Simulation summary

ordered W₀.₂₅Mo₀.₇₅Te₂ in Imm2, no. 44, uniaxial strain ∥ [100]: +0.5% by GGA-PBE -> hole eff. mass (directional harmonic avg.) 1.272 mₑ
BaSrTiSnO₆ in I4̄, no. 82 by GGA-PBEsol (remark: doubtful) -> hole eff. mass (directional harmonic avg.) 1.150 mₑ